## amorphous Si3N4, surface groups: 4.3 NH2/nm² + 4.3 NH/nm², MoO2Cl2 adsorbed on a full inhibitor layer of phenol (bound by phenol → C6H5O* + H*; 1.7 per nm²), less one molecule per cell,, in-plane cell area 1.16 nm²
r²SCAN+rVV10 results
remark: one patch of a glass that a learned potential made; the slab has a lower form
shortest distance from the molecule's Cl to the surface's H: 2.46 Å
shortest distance from the molecule's O to the surface's H: 1.93 Å
shortest distance from the molecule's Mo to the surface's N: 2.20 Å
height of the precursor's Mo above the undisturbed layer's top heavy atom: -2.7 Å
net Bader charge of the adsorbed molecule: -0.25 e

## amorphous Al2O3 with 7.2 OH per nm², MoCl5 adsorbed on a full inhibitor layer of ethanethiol (bound by EtSH + OH* → C2H5S* + H2O; 4.5 per nm²), 1.11 nm² cell
r²SCAN+rVV10 results
remark: one patch of a glass that a learned potential made; the slab has a lower form
shortest distance from the molecule's Cl to the surface's H: 2.24 Å
shortest distance from the molecule's Mo to an inhibitor's S: 2.63 Å
height of the precursor's Mo above the undisturbed layer's top heavy atom: 0.5 Å
net Bader charge of the adsorbed molecule: -0.34 e

## amorphous SiO2 with 4.1 OH per nm², MoCl5 adsorbed on a full inhibitor layer of (3-aminopropyl)triethoxysilane (bound by APTES + H* → SiC7H18NO2* + C2H6O; 1.4 per nm²), less one molecule per cell,, 1.45 nm² cell
r²SCAN+rVV10 results
remark: one patch of a glass that a learned potential made; the slab has a lower form
shortest distance from the molecule's Cl to the surface's H: 2.18 Å
shortest distance from the molecule's Mo to an inhibitor's N: 2.29 Å
height of the precursor's Mo above the undisturbed layer's top heavy atom: -0.9 Å
net Bader charge of the adsorbed molecule: -0.16 e

## amorphous TiO2 surface bearing 4.1 OH groups per nm², HfCl4 adsorbed on a full inhibitor layer of bis(dimethylamino)dimethylsilane (bound by SiMe2(NMe2)2 + H* → SiC4H12N* + C2H7N; 2.0 per nm²), less one molecule per cell,, in-plane cell area 1.46 nm²
r²SCAN+rVV10 results
remark: one patch of a glass that a learned potential made
shortest distance from the molecule's Cl to the surface's H: 2.00 Å
shortest distance from the molecule's Hf to the surface's O: 2.10 Å
height of the precursor's Hf above the undisturbed layer's top heavy atom: -1.7 Å
net Bader charge of the adsorbed molecule: -0.11 e